Calculated properties

## low-cristobalite SiO<sub>2</sub>(101) (single-silanol coverage: 4.9 nm⁻²), band of the Si-O stretch of OH bonded to Hf and Si (mixed with the motion of the slab's own bonds; one mode per cell) at the reacting site after the step Hf-O-H* + SiCl4 → Hf-O-SiCl3* + HCl (earlier: HfCl4 binds at O-H and loses Cl as HCl, then H2O replaces the grafted group's Cl with OH, releasing HCl (three times)), slab model with a cell area of 1.6 nm²
GGA-PBEsol results
remark: such values missed their lab check in r2SCAN+rVV10; the product may have lower forms
harmonic wavenumber: 815 cm-1

## α-Al<sub>2</sub>O<sub>3</sub> (space group R-3c), H<sub>i</sub>–Ge<sub>Al</sub> pair, charge 0, C3 symmetry, local vibrational mode: the highest of 2, mainly a stretch of Ge-H
HSE06 at r2SCAN's lattice results
harmonic wavenumber: 2371 cm-1